Simulation summary

DFT-r2SCAN predicts that Ru-for-Al substitution at the Σ5 (210)[001] symmetric tilt grain boundary in RuAl of CsCl type (substituting on the most compressed Al site, one antisite atom per 1.19 nm²) (remark: not checked against measurements) has a solute segregation energy, referenced to a substitutional site in bulk RuAl (negative values favour segregation) of 0.68 eV.